DFT results

When Ti on Hf's site next to a vacancy of O in monoclinic HfO2 [P21/c] (charge +1, spin 1/2, on the O site with 3 Hf at a mean 2.08 Å, about C1 symmetry, nucleus: O with 1 Ti at 2.12 Å and 3 Hf at 2.13 to 2.21 Å, 2.12 Å from the atom with the most spin) is calculated with hybrid DFT (HSE06), the ¹⁷O A-tensor eigenvalue of smallest magnitude is -1.33 MHz, the ¹⁷O A-tensor eigenvalue of intermediate magnitude is -1.75 MHz, the oxygen-17 hyperfine interaction tensor eigenvalue farthest from zero is -9.66 MHz and the A_iso^core(¹⁷O) is 0.91 MHz.
When a Zn_Al center in alpha-Al2O3 (charge 0, spin 1/2, about C1 symmetry, nucleus: O with 3 Al at 1.89 to 1.99 Å and 1 Zn at 2.08 Å, with the most spin) is calculated with hybrid DFT (HSE06), the ¹⁷O A-tensor eigenvalue of smallest magnitude is 17.5 MHz, the ¹⁷O A-tensor eigenvalue of intermediate magnitude is 17.6 MHz, the oxygen-17 hyperfine interaction tensor eigenvalue farthest from zero is -155 MHz and the A_iso^core(¹⁷O) is 48.4 MHz.
When the N_O–Mg_Si pair in alpha-quartz SiO2 [#154] (charge 0, spin 1/2, about C1 symmetry, nucleus: O with 1 Si at 1.56 Å and 1 Mg at 1.85 Å, 2.85 Å from the atom with the most spin) is calculated with hybrid DFT (HSE06), the ¹⁷O A-tensor eigenvalue of smallest magnitude is -0.20 MHz, the ¹⁷O A-tensor eigenvalue of intermediate magnitude is -0.35 MHz, the oxygen-17 hyperfine interaction tensor eigenvalue farthest from zero is -9.07 MHz and the A_iso^core(¹⁷O) is 2.19 MHz.
We ran hybrid DFT (HSE06) on an Ir_Ga center in ZnGaInO4 [#10] (Ga and Zn ordered in rows, charge +3, spin 1/2, about Cs symmetry, nucleus: O with 1 Ir at 1.92 Å and 3 In at 2.30 to 2.33 Å, 1.92 Å from the atom with the most spin) and found that its ¹⁷O A-tensor eigenvalue of smallest magnitude is 9.00 MHz, its ¹⁷O A-tensor eigenvalue of intermediate magnitude is 10.0 MHz, its oxygen-17 hyperfine interaction tensor eigenvalue farthest from zero is -46.5 MHz and its A_iso^core(¹⁷O) is 15.1 MHz.
We ran hybrid DFT (HSE06) on the V_O–N_O pair in ZnO (charge +2, spin 1/2, about Cs symmetry, nucleus: O with 4 Zn at 1.96 to 2.00 Å, 3.17 Å from the atom with the most spin, mean of 2 alike) and found that its ¹⁷O A-tensor eigenvalue of smallest magnitude is -3.61 MHz, its ¹⁷O A-tensor eigenvalue of intermediate magnitude is -3.68 MHz, its oxygen-17 hyperfine interaction tensor eigenvalue farthest from zero is -28.8 MHz and its A_iso^core(¹⁷O) is 7.16 MHz.